First-principles data

Crystal & Case & Functional & Strain energy [meV/atom] & Average in-plane stress (σ$_{xx}$ + σ$_{yy}$)/2 (tensile > 0) [GPa] \\
\hline
antifluorite sodium selenide & -1% biaxial strain in the (110) plane & LDA & 0.976 & -0.589 \\